Calculations on the (110) surface plane of cubic GaN (11.1 Å film) with HSE06@PBE yield a calculated electronic band gap of 2.81 eV. When bulk GaN (cubic, F-43m) is measured, the band gap is 3.23 eV (300 K).

With r²SCAN, we obtain for the (112̄0) surface plane of MgZn₂Se₃ (space group P3m1, #156) (8.1 Å film) a calculated electronic band gap of 2.70 eV.